Simulation summary

Crystal	Symmetry	Method	Remark	K_0 [GPa]
tetragonal Al1 Cl4 F4 Rb2 Sc1	I4/mmm	DFT (LDA)	-	58
monoclinic Al2 Bi2 Hf3 Pt4 Zr1	C2	PET-MAD-S 1.6 (machine-learned potential)	-	129
monoclinic Co3 Pt4 W2	C2/m	DFT-PBEsol	-	290
Hf3CoSi3	C2/m	MACE-MPA-0 (machine-learned potential)	-	162
monoclinic Fe7 Ni3	C2/m	EAM (force field)	-	131
Ru2CoAl3	P4/nmm	DFT-PBEsol	-	210
monoclinic Mg2 O1 S4 Zn3	C2	DFT-PBEsol	-	78
tetragonal Ga1 La2 Pd1	P4/mmm	PET-OMat-S (machine-learned potential)	-	58
tetragonal Al4 Co3 Fe1 Mn4	I4mm	MACE-MPA-0 (machine-learned potential)	-	162
trigonal potassium hexahydridosilicate	-	PET-OMAD-S (machine-learned potential)	-	19
tetragonal Pt2Si (diplatinum silicide)	I4/mmm	DFT-PBEsol	-	231
Sr4Sb2N	I4/mmm	PET-OMat-S (machine-learned potential)	-	38
CrMnSb2O8	Cmmm	PET-OMat-S (machine-learned potential)	not the ground state	164
MgYAu4Zn2	R-3m	MACE-MPA-0 (machine-learned potential)	-	72
rhombohedral As1 Be1 Cs4 P1	R3m	PET-OMAD-S (machine-learned potential)	-	15
SrAlGaS4	I222	DFT-PBEsol	-	39